First-principles data

At the r2SCAN+rVV10 level, the reaction Ta(NtBu)(NMe2)3 → Ta(NtBu)(NMe2)2* + NMe2* (Ta(NtBu)(NMe2)3 = (tert-butylimido)tris(dimethylamido)tantalum) at a full inhibitor layer of aniline (bound by aniline → C6H6N* + ½ H2; 1.9 per nm²), less one molecule per cell, on bare Ru(0001) (1.57 nm² cell) shows a reacting Ta–N bond distance at the saddle point of 2.61 Å, a reacting Ta–Ru bond distance at the saddle point of 2.65 Å and a reacting N–Ru bond distance at the saddle point of 2.19 Å.
At the r2SCAN+rVV10 level, the reaction Ta(NtBu)(NMe2)3 → Ta(NtBu)(NMe2)2* + NMe2* (Ta(NtBu)(NMe2)3 = (tert-butylimido)tris(dimethylamido)tantalum) at a full inhibitor layer of (dimethylamino)trimethylsilane (bound by SiMe3(NMe2) → SiC5H14N* + ½ H2; 2.0 per nm²) on clean W(110) surface (supercell area of 1.48 nm²) (remark: the inhibitors move aside, over an unknown barrier) shows a reacting Ta–N bond distance at the saddle point of 2.87 Å and a reacting N–W bond distance at the saddle point of 2.43 Å.